Simulation summary

RPBE//r2SCAN+rVV10 run on amorphous HfO2 with 5.0 HBr nm⁻² adsorbed on the clean surface, reaction HBr(g) → HBr(surface, split or whole), periodic surface cell, 1.20 nm² in area (remark: not checked against measurements; a rebuilt layer, which a real surface needn't reach; one patch of a glass that a learned potential made) finished: integral reaction energy at this coverage, averaged from zero coverage = -0.82 eV, average ΔE of reaction over the coverage range from 2.5 per nm² to the present coverage = -0.47 eV
PBE0-D3(BJ)//ωB97X-D3(BJ) run on WO⁺ + Br + 2e⁻ channel in electron ionization of gaseous WOBr (remark: not checked against measurements) finished: thermodynamic threshold (T = 0 K) = 11.84 eV
DFT (LDA) run on rutile TiO2 with 1 Ge for Ti in 8 formula units, (110) film clamped to the lattice of IrO2, space group Cm (remark: not checked against measurements; for one orientation of the dopants) finished: strain energy relative to the unstrained cell = 172.5 meV per formula unit, mean in-plane stress (positive for tension) = 10.4 GPa, in-plane strain ε∥ applied via the basal lattice parameter (> 0 for tension) = -2.05 %, in-plane epitaxial strain applied through c (positive for tension) = 7.67 %
hybrid DFT (HSE06) run on O interstitial in amorphous In-Ga-O (In:Ga = 1:1), at a site where it rests at charge 0 as a peroxide ion, with O bonded to In at 2.24 Å, In at 2.39 Å, In at 2.63 Å, and O bonded to In at 2.13 Å, In at 2.17 Å, Ga at 2.34 Å, Fermi level at the conduction band minimum, against ½O2 (remark: a learned potential made the glass; not checked against measurements, and a related check on crystals missed; a single hole may be bound too weakly; one site in one model; a lower form of another sort isn't counted) finished: E_f (q = -1) = 0.43 eV
r2SCAN+rVV10 run on wurtzite ZnO containing 8.33 at.% calcium relative to total cations, unstressed single-domain crystal, disorder represented by a single Zn44Ca4O48 quasirandom cell (remark: this method missed its lab check) finished: d33 = 18.8 pm/V, d31 = -8.6 pm/V, d15 = -14.0 pm/V, effective piezoelectric coefficient d33,f of a clamped film along c = 8.12 pm/V
DFT (r2SCAN) run on Pd at the Cu(111)/3C-SiC(111) coincidence interface with Si-terminated SiC, most open Cu site, solute density 1/0.72 nm⁻², coincidence cell 13:9, twist 13.9°, ε(SiC) = -1.4%, -1.4% (remark: not checked against measurements; an idealized interface, with no sites tried inside the SiC) finished: segregation energy relative to a substitutional site in bulk Cu (negative = favorable segregation) = -0.20 eV
r2SCAN ΔSCF run on InGaZnO4 (amorphous, quench rate = 3 K/ps), O atom (of those within 4 Å) whose 1s level changes most at an O vacancy holding one H (charge -1; with two electrons trapped on metals) (remark: not checked against measurements; a learned potential made the glass; without the cell's charged background, about 0.2 eV higher per unit of positive charge; some sites may ionize in a larger cell; some sites include a lasting rearrangement of the glass; most sites are probably less stable than at charge +1) finished: site-averaged O 1s CLS (19 sites, site BE minus mean O BE in the defect-free film) = -0.36 eV, O 1s BE shift vs. the defect-free film's O mean (lowest of 19 sites) = -1.16 eV, ΔBE(O 1s) relative to the O mean in the defect-free film (max of 19 sites) = 0.44 eV
hybrid DFT (HSE06) run on HfO2 on Si(001), O atom (bonded to 2 Si at 1.62 to 1.70 Å with an angle of 165°; 1.7 Å from the defect's centre; 0.1 Å into the Si from the interface) at a Si dangling bond (backed by two Si and one O) (charge -1; 0.3 Å into the Si from the interface) in a stack (remark: one small model of the interface) finished: ground-state intrinsic atomic orbital (IAO) charge on the oxygen atom = -0.91 e